Computed values

* adsorbed SiH3Cl on bare Rh(111), coverage 1.01 per nm², reacted: split into SiCl (on Rh) and 3 × H (on Rh), 3 Si-H bonds opened: r²SCAN+rVV10 shortest Si(adsorbate)-Rh(surface) bond length 2.27 Å, shortest H(adsorbate)-Rh(surface) bond length 1.77 Å